Calculated properties

compound & case & method & remark & charge-state transition level (+1/0) referenced to the VBM [eV] & donor ionization energy (+1/0) [eV] & acceptor ionization energy (0/-1) [eV] & charge-state transition level (0/-1) under the CBM [eV] \\
\hline
luzonite-type Ga$_{0.75}$Al$_{0.25}$As & Ba$_{\mathrm{Ga}}$ defect, chemically ordered alloy & hybrid DFT (HSE06) & not checked against measurements & 0.23 & 1.45 & 0.66 & 1.01 \\